Simulation summary

compound & symmetry & method & result \\
\hline
Ta8Si3C & P422 & r2SCAN meta-GGA & lowest optical phonon at the zone centre (negative if imaginary) -58.21 cm⁻¹ \\
TiNb2CN2 & P3m1 & r2SCAN+rVV10 & net moment 0.12 μB/atom \\
hexagonal Bi$_{2}$CuAgBa$_{2}$ & P-6m2 & MACE-MPA-0 (machine-learned potential) & bulk modulus 32 GPa \\
hexagonal KC & P-62m & r2SCAN meta-GGA & computed band gap 4.00 eV \\